Simulation summary

Q: What does r²SCAN+rVV10 give for the band of the Si-O stretch of O bonded to Hf and Si (mixed with the Hf-O stretch of O bonded to Hf and Si; one mode per cell) at the reacting site before the step Hf-O-H* + GaMe3 → Hf-O-GaMe2* + CH4 (earlier: HfCl4 binds at O-H and loses Cl as HCl, then H2O replaces the grafted group's Cl with OH, releasing HCl (three times)) on α-cristobalite SiO2(101) with 4.9 single silanols per nm² (1.6 nm² cell) (remark: not checked against measurements)?
A: The infrared intensity per cell for polarization perpendicular to the surface is 380 km/mol.

Task: estimate the PBEsol result for the band of the Si-H stretch of SiH bonded to three Si (2 modes per cell) beside the reacting site before the step SiH2Cl2(g) → SiHCl2* + H* (at two bonded surface atoms (bare Si and bare Si)) on otherwise hydrogen-terminated Si(110) surface (1.3 nm² cell) (remark: not checked against measurements).
Answer: infrared intensity per cell for polarization perpendicular to the surface 16 km/mol